| Compound | Space group | System | Theory | Remark | Result |
|---|---|---|---|---|---|
| Al(CH₂CHCH₂)(N(CH₃)₂) surface species on Al-terminated NiAl(100) | - | - | rev-vdW-DF2 | - | internal Al-N bond length of the adsorbate 1.98 Å; internal C-N bond length of the adsorbate 1.48 Å |
| cubic OsAl | Pm3̄m, No. 221 | vacancy-mediated migration of Si, substitutional on the Al site, paired with V_Al | optB86b-vdW on r2SCAN geometries | the same calculation in r2SCAN missed its lab check; an upper bound | diffusion activation energy at constant vacancy concentration 3.44 eV |